We ran LDA on NiAs-type PtSn (No. 194) (strained +1.2% in shear between [11-20] and [1-100]) and found that its density of states within about 0.2 eV of the Fermi level is 0.365 states/eV per atom, its mean Fermi velocity is 9.723 10⁵ m/s, its energy relative to the unstrained cell is 0.118 meV/atom and its shear stress is 0.191 GPa. When Ca2Pt2GaSn3 (No. 8) (under 1 GPa) is calculated with HISS+SOC, the density of states within about 0.2 eV of the Fermi level is 0.245 states/eV per atom. We ran AM05 on La3Au2 (No. 139) and found that its density of states within about 0.2 eV of the Fermi level is 1.053 states/eV per atom. When Zr3O (P6322) (at 20 GPa) is calculated with r2SCAN, the density of states within about 0.2 eV of the Fermi level is 0.537 states/eV per atom. When Zr3Pt2Si4 (No. 12) is calculated with PBEsol, the density of states within about 0.2 eV of the Fermi level is 0.293 states/eV per atom. We ran SOGGA on TiMoAs2 (No. 26) (under uniaxial strain of +1% in the [001] direction) and found that its density of states within about 0.2 eV of the Fermi level is 0.429 states/eV per atom, its energy relative to the unstrained cell is 0.876 meV/atom and its uniaxial stress, positive in tension is 1.812 GPa. When FePd3Ag (No. 63) is calculated with PBEsol, the density of states within about 0.2 eV of the Fermi level is 0.618 states/eV per atom, the spin polarisation near the Fermi level is -49.98 %, the shear modulus (Hill average) is 61.74 GPa, the Young's modulus (Hill average) is 166.3 GPa, the largest spin moment on one atom is 3.309 μB and the Poisson's ratio (Hill average) is 0.346. When Hf2GaC (R3m) (at 6 GPa) is calculated with HSE06 (remark: doubtful: the average over energy may be far from the value at the Fermi level itself, and can even change the other way), the density of states within about 0.2 eV of the Fermi level is 0.188 states/eV per atom. We ran HSE06 on Y3Ir2AgIn3 (No. 189) (under 4 GPa) and found that its density of states within about 0.2 eV of the Fermi level is 0.470 states/eV per atom. We ran r2SCAN on Co2Al3 (P-3m1) and found that its density of states within about 0.2 eV of the Fermi level is 0.756 states/eV per atom, its shear modulus (Hill average) is 89.71 GPa, its Young's modulus (Hill average) is 225.2 GPa, its elastic constant C11 is 269.9 GPa, its elastic constant C12 is 106.1 GPa and its elastic constant C13 is 76.54 GPa. We ran LDA on ThFe2Si2 (No. 139) and found that its density of states within about 0.2 eV of the Fermi level is 0.620 states/eV per atom. When WPd6Ga (No. 123) ((100) biaxial strain, ε = -1%) is calculated with LDA, the density of states within about 0.2 eV of the Fermi level is 0.713 states/eV per atom. We ran PBEsol on Hf3C2N (No. 164) and found that its density of states within about 0.2 eV of the Fermi level is 0.160 states/eV per atom, its shear modulus (Hill average) is 200.8 GPa, its Young's modulus (Hill average) is 478.6 GPa, its elastic constant C11 is 524.3 GPa, its elastic constant C12 is 123.6 GPa and its elastic constant C13 is 131.8 GPa. We ran HSE06 on Ti2CoNiSi4 (Pm) and found that its density of states within about 0.2 eV of the Fermi level is 0.281 states/eV per atom. When Ta2W3Al2 (No. 166) is calculated with LDA, the density of states within about 0.2 eV of the Fermi level is 0.654 states/eV per atom. We ran r2SCAN on BaPd2Si (No. 59) and found that its density of states within about 0.2 eV of the Fermi level is 0.401 states/eV per atom. We ran PBEsol on Hf5Mn4Ru (No. 123) and found that its density of states within about 0.2 eV of the Fermi level is 0.992 states/eV per atom, its spin polarisation near the Fermi level is -56.99 %, its largest spin moment on one atom is 0.906 μB, its orbital moment of the most magnetic element is 0.003 μB, its shear modulus (Hill average) is 75.50 GPa and its Young's modulus (Hill average) is 198.1 GPa. We ran HSE06 on HfVMoGa4 (No. 119) and found that its density of states within about 0.2 eV of the Fermi level is 0.397 states/eV per atom. When MgTaRuAu (F-43m) is calculated with vdW-DF3-opt2, the density of states within about 0.2 eV of the Fermi level is 0.814 states/eV per atom and the mean Fermi velocity is 3.507 10⁵ m/s. We ran LAK on KNi2Sb2P2 (No. 71) and found that its density of states within about 0.2 eV of the Fermi level is 0.400 states/eV per atom. When Pb2SnHgS4 (No. 10) (at the lattice parameters of Pb2SnHgSe4) is calculated with MS2, the density of states within about 0.2 eV of the Fermi level is 0.083 states/eV per atom. We ran PBEsol on Ta3W2Mo3 (No. 44) (+1% (010) biaxial strain, out-of-plane dimension fixed) and found that its density of states within about 0.2 eV of the Fermi level is 0.526 states/eV per atom, its energy relative to the unstrained cell is 5.703 meV/atom and its mean in-plane stress, positive in tension is 5.729 GPa. When NiZn2Al (No. 194) is calculated with LDA, the density of states within about 0.2 eV of the Fermi level is 0.253 states/eV per atom. When TaSiC2 (No. 25) is calculated with LDA, the density of states within about 0.2 eV of the Fermi level is 0.354 states/eV per atom and the mean Fermi velocity is 3.820 10⁵ m/s. When hexagonal C40 TiSi2 (+2% (10-10) biaxial strain, out-of-plane dimension fixed) is calculated with PBEsol, the density of states within about 0.2 eV of the Fermi level is 0.415 states/eV per atom, the energy relative to the unstrained cell is 13.32 meV/atom and the mean in-plane stress, positive in tension is 7.646 GPa. We ran r2SCAN on HfIr5Al4 (No. 123) (under uniaxial strain of +0.75% in the [001] direction) and found that its density of states within about 0.2 eV of the Fermi level is 0.182 states/eV per atom, its energy relative to the unstrained cell is 0.720 meV/atom and its uniaxial stress, positive in tension is 2.217 GPa. We ran rev-vdW-DF2 on Cr2RhPt (No. 65) (remark: not the ground state; doubtful) and found that its density of states within about 0.2 eV of the Fermi level is 1.242 states/eV per atom and its mean Fermi velocity is 2.894 10⁵ m/s. We ran vdW-DF2 on YSc4Ni5 (No. 123) (at the lattice parameters of YSc4Ir5) (remark: doubtful) and found that its density of states within about 0.2 eV of the Fermi level is 0.760 states/eV per atom. When SrCa6 (No. 148) is calculated with HSEsol, the density of states within about 0.2 eV of the Fermi level is 1.115 states/eV per atom. When Ir7Al3 (No. 12) is calculated with MS-B86bl, the density of states within about 0.2 eV of the Fermi level is 0.522 states/eV per atom. We ran MS2 on Ni2AgCu2In (P-6m2) and found that its density of states within about 0.2 eV of the Fermi level is 0.535 states/eV per atom. We ran TM on Pt7Si (No. 225) and found that its density of states within about 0.2 eV of the Fermi level is 1.045 states/eV per atom.